crystal & symmetry & case & functional & remark & result \\
\hline
tetragonal Ba$_{2}$Au$_{4}$AgSi$_{3}$ & P$\bar{4}$m2 & - & r2SCAN & - & density of states within about 0.4 eV of the Fermi level 0.386 states/eV per atom \\
W4Mo3 & C2/m & - & PBEsol & - & density of states within about 0.4 eV of the Fermi level 0.547 states/eV per atom \\
trigonal Rh$_{2}$NiIn$_{3}$ & P$\bar{3}$m1 & - & WC & - & density of states within about 0.4 eV of the Fermi level 0.554 states/eV per atom \\
CrB-type ZrSi & - & substitutional Au impurity at the Si site (Au$_\text{Si}$), 1-in-12 replacement & vdW-DF3-opt1 & doubtful: it includes the strain energy of another functional's geometry & substitution energy 0.92 eV \\
trigonal LaAlWO$_{6}$ & P312 & (11$\bar{2}$0) facet, 10.1 Å thin film & HSE06 & - & surface energy 1.04 J/m² \\
rhombohedral NiHgF$_{6}$ & R$\bar{3}$ & - & DD-RSH-CAM & - & computed widest gap near the Fermi level 4.647 eV; computed gap between filled and empty levels 4.647 eV \\
cubic ZnN$_{2}$O$_{6}$ & Pa$\bar{3}$ & neutral O vacancy (V$_\text{O}$), supercell size: 36 atoms, reference: pure elements & PBEsol & - & formation energy 1.45 eV \\
tetragonal Mo$_{4}$Cr$_{5}$ & I4/mmm & (110) facet, 12.6 Å thin film & HSEsol & - & computed band gap 0.00 eV \\